Task: estimate the DFT (PBEsol) result for wurtzite ZnO with Na on 25% of the cation sites and Al on 25% of the cation sites (stress-free, one quasi-random Zn24Na12Al12O48 cell) (remark: not checked against measurements).
Answer: static permittivity perpendicular to c (at fixed strain) 9.13 and static permittivity along c (at fixed strain) 9.49

Q: What does DFT-LDA give for calcium- and zirconium-codoped wurtzite GaN, with 16.7% and 16.7% of cation sites occupied, respectively ((0001) film at +2% biaxial strain, one quasi-random Ga32Ca8Zr8N48 cell) (remark: not checked against measurements)?
A: The static permittivity perpendicular to c (at fixed strain) is 12.42 and the static permittivity along c (at fixed strain) is 16.01.

Task: estimate the HSE06 hybrid DFT result for wurtzite GaN with Li on 8.33% of the cation sites and Zr on 16.7% of the cation sites (stress-free, one quasi-random Ga36Zr8Li4N48 cell) (remark: not checked against measurements).
Answer: static permittivity perpendicular to c (at fixed strain) 10.66 and static permittivity along c (at fixed strain) 13.06

Task: estimate the DFT (PBEsol) result for sodium- and boron-codoped wurtzite ZnO, with 16.7% and 16.7% of cation sites occupied, respectively (stress-free, one quasi-random Zn32Na8B8O48 cell) (remark: not checked against measurements).
Answer: static permittivity perpendicular to c (at fixed strain) 10.18 and static permittivity along c (at fixed strain) 10.20

Task: estimate the r2SCAN meta-GGA result for lithium- and tantalum-codoped wurtzite GaN, with 16.7% and 16.7% of cation sites occupied, respectively (stress-free, one quasi-random Ga32Li8Ta8N48 cell) (remark: not checked against measurements).
Answer: static permittivity perpendicular to c (at fixed strain) 12.22 and static permittivity along c (at fixed strain) 16.65

Q: What does HSE06 hybrid DFT give for wurtzite GaN with Be on 12.5% of the cation sites and Ge on 12.5% of the cation sites (stress-free, one quasi-random Ga36Be6Ge6N48 cell) (remark: not checked against measurements)?
A: The static permittivity perpendicular to c (at fixed strain) is 9.63 and the static permittivity along c (at fixed strain) is 10.82.

Task: estimate the DFT-LDA result for beryllium- and zirconium-codoped wurtzite GaN, with 25% and 25% of cation sites occupied, respectively (stress-free, one quasi-random Ga24Be12Zr12N48 cell) (remark: not checked against measurements).
Answer: static permittivity perpendicular to c (at fixed strain) 12.88 and static permittivity along c (at fixed strain) 19.81

Task: estimate the HSE06 hybrid DFT result for AlN (wurtzite), Fe content 25% of cation sites (stress-free, one quasi-random Al36Fe12N48 cell) (remark: an electronic state is unsure).
Answer: static permittivity perpendicular to c (at fixed strain) 9.00 and static permittivity along c (at fixed strain) 10.75

Q: What does DFT-LDA give for wurtzite ZnO with Cd on 25% of the cation sites ((0001) film at 0% biaxial strain, one quasi-random Zn36Cd12O48 cell) (remark: not checked against measurements; the gap is narrow, which makes responses unsure)?
A: The static permittivity perpendicular to c (at fixed strain) is 11.27 and the static permittivity along c (at fixed strain) is 11.80.

Q: What does r2SCAN meta-GGA give for wurtzite GaN with Sr on 8.33% of the cation sites and Hf on 8.33% of the cation sites (stress-free, one quasi-random Ga40Sr4Hf4N48 cell) (remark: not checked against measurements)?
A: The static permittivity perpendicular to c (at fixed strain) is 10.79 and the static permittivity along c (at fixed strain) is 12.65.